DFT results

crystal, symmetry, case, theory, defect formation energy of interstitial hydrogen in the +1 charge state for EF at the top of the valence band [eV]
monoclinic Mo2SiSe4S2, Pc, hydrogen interstitial defect, "r²SCAN+rVV10, against HSE06's band edges", 1.23